At the LAK on r²SCAN geometries level, an In atom (bonded to 6 O; 2.87 Å from the defect) at interstitial H (charge -1; as a hydroxyl; nearest metals Zn at 2.5 Å, Ga at 2.8 Å, In at 2.9 Å, Zn at 3.0 Å and Ga at 3.1 Å) in a-InGaZnO₄ model prepared by cooling at 270 K/ps (remark: such values missed their lab check, which had only other elements; a learned potential made the glass; metals trap two of the electrons, and in HSE06 such forms are almost never as stable as charge +1; includes a lasting rearrangement of the glass) shows a C_Q(¹¹⁵In) of 241 MHz.
According to LAK on r²SCAN geometries, an In atom (with a share of the trapped electrons; neighbours O at 2.07, 2.22, 2.23 and 2.27 Å; nearest metal Zn at 2.80 Å; 3.29 Å from the defect) at interstitial H (charge -1; as a hydroxyl; nearest metals In at 2.6 Å, In at 2.7 Å, In at 2.7 Å, Zn at 2.9 Å and Zn at 3.1 Å) in amorphous In-Zn oxide (In:Zn = 1:1) (remark: such values missed their lab check, which had only other elements; a learned potential made the glass; metals trap two of the electrons, and in HSE06 such forms are almost never as stable as charge +1; includes a lasting rearrangement of the glass) has a C_Q(¹¹⁵In) of -133 MHz and an asymmetry parameter of the nuclear quadrupole interaction of 0.34.
According to HSE06 on r²SCAN geometries, an In atom (bonded to 6 O; 2.78 Å from the defect) at interstitial H (charge -1; as a hydroxyl; nearest metals In at 2.7 Å, In at 2.7 Å, In at 2.8 Å, In at 3.0 Å and In at 3.1 Å) in amorphous-phase In₂O₃ (remark: such values missed their lab check, which had only other elements; a learned potential made the glass; it may ionize in a larger cell; metals trap two of the electrons, and in HSE06 such forms are almost never as stable as charge +1) has a C_Q(¹¹⁵In) of -235 MHz.
At the LAK on r²SCAN geometries level, an In atom (bonded to 5 O; to 6 O without the defect; 2.23 Å from the defect) at an O vacancy (charge 0; the missing O was bonded to 3 In; nearest metals In at 1.7 Å, In at 1.8 Å, In at 2.2 Å, In at 3.2 Å and Ga at 3.6 Å) in amorphous multicomponent oxide with In, Ga and Zn cations in a mole ratio of 3:1:1 (remark: such values missed their lab check, which had only other elements; a learned potential made the glass) shows a C_Q(¹¹⁵In) of -325 MHz.
At the HSE06 on r²SCAN geometries level, an In atom (bonded to 5 O; 2.80 Å from the defect) at interstitial H (charge +1; as a hydroxyl; nearest metals In at 2.5 Å, In at 2.6 Å, In at 2.8 Å, In at 2.9 Å and In at 2.9 Å) in amorphous multicomponent oxide with In, Ga and Zn cations in a mole ratio of 10:1:1 (remark: such values missed their lab check, which had only other elements; a learned potential made the glass; the structure isn't a minimum in HSE06; includes a lasting rearrangement of the glass) shows a C_Q(¹¹⁵In) of 195 MHz.
According to LAK on r²SCAN geometries, an In atom (bonded to 5 O; 2.33 Å from the defect) at interstitial H (charge -1; as a hydroxyl; nearest metals In at 2.3 Å, In at 2.5 Å, Zn at 2.5 Å, In at 2.6 Å and In at 2.8 Å) in amorphous multicomponent oxide with In, Ga and Zn cations in a mole ratio of 4:2:3 (remark: such values missed their lab check, which had only other elements; a learned potential made the glass; metals trap two of the electrons, and in HSE06 such forms are almost never as stable as charge +1; the sign means little, as η is near 1) has a C_Q(¹¹⁵In) of 237 MHz.
According to DFT (r2SCAN), an In atom (bonded to 6 O at 2.05 to 2.63 Å) in amorphous multicomponent oxide with In, Ga and Zn cations in a mole ratio of 2:1:1 (defect-free, quenched sample 4) (remark: such values missed their lab check, which had only other elements; a learned potential made the glass) has a C_Q(¹¹⁵In) of -210 MHz and an asymmetry parameter of the nuclear quadrupole interaction of 0.62.
At the DFT (r2SCAN) level, an In atom (neighbours O at 2.09, 2.14, 2.23, 2.28 and 2.29 Å; H at 2.02 Å; nearest metal Zn at 3.14 Å; 2.02 Å from the defect) at an O vacancy holding one H (charge +1; as H on metal; the missing O was bonded to 3 In and 1 Ga; nearest metals In at 2.2 Å, In at 2.2 Å, In at 2.3 Å, Ga at 2.4 Å and In at 3.1 Å) in amorphous multicomponent oxide with In, Ga and Zn cations in a mole ratio of 4:1:1 (remark: such values missed their lab check, which had only other elements; a learned potential made the glass) shows a C_Q(¹¹⁵In) of 211 MHz and an asymmetry parameter of the nuclear quadrupole interaction of 0.29.
According to DFT (r2SCAN), an In atom (neighbours O at 2.07, 2.11, 2.13, 2.21, 2.24 and 2.35 Å; nearest metal Zn at 3.06 Å; 2.6 Å from the defect) at interstitial H (charge +1; as a hydroxyl; nearest metals Zn at 2.3 Å, In at 2.6 Å, In at 2.6 Å, Zn at 2.6 Å and In at 2.9 Å) in amorphous oxide of In and Zn in the atomic ratio 2:1 (remark: such values missed their lab check, which had only other elements; a learned potential made the glass) has a C_Q(¹¹⁵In) of 211 MHz and an asymmetry parameter of the nuclear quadrupole interaction of 0.63.
At the HSE06 on r²SCAN geometries level, an In atom (bonded to 6 O at 2.13 to 2.56 Å) in amorphous multicomponent oxide with In, Ga and Zn cations in a mole ratio of 3:1:2 (defect-free, quenched sample 3) (remark: such values missed their lab check, which had only other elements; a learned potential made the glass) shows a C_Q(¹¹⁵In) of 194 MHz.
At the DFT (r2SCAN) level, an In atom (bonded to 5 O; 2.60 Å from the defect) at interstitial H (charge -1; as a hydroxyl; nearest metals In at 2.4 Å, In at 2.5 Å, In at 2.6 Å, Ga at 2.9 Å and In at 2.9 Å) in amorphous oxide of In and Ga in the atomic ratio 3:1 (remark: such values missed their lab check, which had only other elements; a learned potential made the glass; it may ionize in a larger cell; metals trap two of the electrons, and in HSE06 such forms are almost never as stable as charge +1) shows a C_Q(¹¹⁵In) of -184 MHz and an asymmetry parameter of the nuclear quadrupole interaction of 0.61.
According to DFT (r2SCAN), an In atom (bonded to 5 O; to 6 O without the defect; 3.70 Å from the defect) at interstitial H (charge -1; as H on metal; nearest metals Ga at 1.6 Å, Ga at 2.0 Å, Zn at 2.6 Å, Zn at 3.1 Å and In at 3.3 Å) in amorphous multicomponent oxide with In, Ga and Zn cations in a mole ratio of 2:1:3 (remark: such values missed their lab check, which had only other elements; a learned potential made the glass; usually not the lowest form at this charge) has a C_Q(¹¹⁵In) of 262 MHz and an asymmetry parameter of the nuclear quadrupole interaction of 0.53.